At the DFT-r2SCAN level, KCuRuF6 (No. 5) shows an opposite-spin valence band edge below the VBM of 0.53 eV and a conduction band edge splitting ΔE_c between spin channels of 1.96 eV. At the DFT-HSE06 level, C10H18Cl4CuN4 (No. 2) shows a calculated minimum direct energy gap of 2.72 eV. According to r2SCAN+rVV10, GaMo4Te8 (No. 216) has a Ga 4s orbital occupancy per atom of 1.2, an occupied Ga 4s band centre relative to the VBM of -7.30 eV, a Ga 4p orbital occupancy per atom of 2.0, a Mo 4d orbital occupancy per atom of 5.4, an occupied Mo 4d band centre relative to the VBM of -2.08 eV and a Te 5s orbital occupancy per atom of 1.7. At the DFT-r2SCAN level, Ce3W2N6 (No. 139) shows a density of states at the Fermi energy including spin-orbit interaction of 0.54 per eV per atom.